Within DFT-PBEsol, Ge substituting for B in Sr3B2O6 (R-3c, #167) (1 in 8) is found to have a substitutional energy of 4.12 eV.
Within SOGGA, Mg substituting for In (site 1 of 3) in In3GaAl3P7 (R3m, #160) (1 in 9) is found to have a substitutional energy of 0.19 eV.